1. bare Ir(111), surface Ir atom (bonded to 9 Ir, and to C of the adsorbate; 0.1 Å above the adsorbate-free surface's top heavy atom; one of 2 alike) beside intact adsorbed CoCp2, coverage 0.98 per nm²: PBEsol ΔSCF on r2SCAN+rVV10 geometries (remark: its lab check passed, but had no case like this; partly dissociated, with a bond stretched by over 18%; may be in another magnetic state) BE(Ir 4f7/2) relative to the Fermi edge with single-line experimental calibration 60.45 eV, Ir 4f7/2 chemical shift referenced to the substrate's own Ir 4f7/2 line -0.36 eV